crystal, symmetry, theory, bulk modulus B [GPa]
Ba2SrCaS4, P2/m, PBEsol, 51